Simulation summary

## wurtzite cadmium sulfide, Te incorporated on the S sublattice
HSE results
remark: this charge state isn't settled
nearest-neighbor Te-Cd distance (charge state +1): 2.79 angstrom
off-centre displacement of the Te atom at charge +1: 0.04 angstrom